DFT results

At the DD-r2SCAN level, a substitutional Si impurity at the Hf site neighboring a substitutional C impurity at the O site in monoclinic HfO₂ (space group P2₁/c, #14) (on the O site with 4 Hf neighbours at a mean 2.20 Å, net spin 0 μB at charge +2 and 1 μB at charge +1, in a metastable form at charge +2) (remark: it has rearranged away from the named sites; one charge is never the lowest (negative U); such barriers missed their lab check, and real ones can be far lower) shows a classical capture barrier from the configuration-coordinate curves (electron capture at charge +2) of 1.54 eV and a Marcus capture barrier (electron capture at charge +2) of 1.26 eV.

At the r2SCAN meta-GGA level, a substitutional Ir impurity at the Ga site in beta-Ga₂O₃ (space group C2/m, #12) (on the Ga site with 6 O neighbours at a mean 2.00 Å, net spin 1 μB at charge +1 and 0 μB at charge 0) (remark: such barriers missed their lab check, and real ones can be far lower) shows a classical capture barrier from the configuration-coordinate curves (electron capture at charge +1) of 0.15 eV and a Marcus capture barrier (electron capture at charge +1) of 0.14 eV.

At the HISS level, the H interstitial in theta-Al₂O₃ (net spin 1 μB at charge 0 and 0 μB at charge -1) (remark: one charge is never the lowest (negative U); such barriers missed their lab check, and real ones can be far lower) shows a classical capture barrier from the configuration-coordinate curves (electron capture at charge 0) of 0.07 eV, a Marcus capture barrier (electron capture at charge 0) of 0.15 eV and a Marcus capture barrier (hole capture at charge -1) of 0.14 eV.